Calculated properties

clean W(110), reaction [S]* + Hf(NMe2)4 → NMe2* + [S]Hf(NMe2)3* (Hf(NMe2)4 = tetrakis(dimethylamido)hafnium) at a full inhibitor layer of benzenethiol (bound by PhSH → C6H5* + S* + ½ H2; 2.0 per nm²), lateral cell area: 1.48 nm²
functional: r²SCAN+rVV10
remark: not checked against measurements; an unconfirmed saddle
transition-state energy relative to the separated reactants: 0.67 eV
reaction barrier from the adsorbed state: 1.68 eV